Calculated properties

Bi3InS6 in R-3m, R-3m order with 0% unlike pairs | PET-OMat-S+D3(BJ) (machine-learned potential) | enthalpy of formation: -0.51 eV/atom
Cr1 Fe3 Te4 in P-43m | OFR2 (remark: doubtful) | average volume per atom: 24.7 Å³/atom
ordered InP0.25Sb0.75 in I-42m | SOGGA | enthalpy of formation: -0.04 eV/atom
Ag2 Te3 in R-3m | rVV10 | average volume per atom: 27.1 Å³/atom
Ti5BSn3 in P63/mcm | SevenNet-0 (machine-learned potential) | softest optical mode frequency at q = 0 (negative if unstable): -208.0 1/cm
In1 Sb1 Sn1 in Cm | LDA | D(E) averaged from about 0.4 eV below to about 0.4 eV above EF: 0.455 states/eV per atom
Mg1 O4 Si1 Zn1 in Cm | MACE-MPA-0+D3(BJ) (machine-learned potential) | softest optical mode frequency at q = 0 (negative if unstable): 111.7 1/cm
Hg2Zn3S5 in R3m, -3% uniaxial strain along [1-100] | r2SCAN | calculated minimum vertical band gap: 0.856 eV